Calculated properties

Sc2InN3 in P-3m1, No. 164, -2% biaxial strain in the (10-10) plane by DFT (r2SCAN) => cell volume per atom 11.4 Å^3/atom
CdZnS2 in P3m1, No. 156, on the lattice of CdZnSe2 by DFT (LDA) => K_0 37 GPa
SnGeSi in Imm2, No. 44, +3% uniaxial strain along [100] by DFT (r2SCAN) (remark: doubtful: the gap is so narrow that the bands may be crossed or inverted) => calculated lowest direct bandgap 0.071 eV
CoCd in P-6m2, No. 187 by DFT-PBEsol => net magnetic moment μ 0.72 Bohr magnetons per atom